At the r2SCAN on PBEsol geometries level, a random distribution of Ti on the Al sublattice of Al₃Ti (I4/mmm) (Strukturbericht D0_22, 3.1 per 100 sites (4% on the Al sublattice), moments initially set parallel) (remark: this functional tends to overestimate metals' moments; relaxed without spin) shows a mean absolute local magnetic moment of 0.02 μ_B and a max. abs. site magnetic moment of 0.59 μ_B.